{"formula": "Me2S adsorbed on α-cristobalite SiO2(101) with 4.9 single silanols per nm²", "case": "coverage 0.61 per nm², intact", "xc": "ωB97M-V//r2SCAN+rVV10", "remark": "the same calculation in r2SCAN+rVV10 missed its lab check", "adsorption energy (negative if bound) [eV]": -0.59}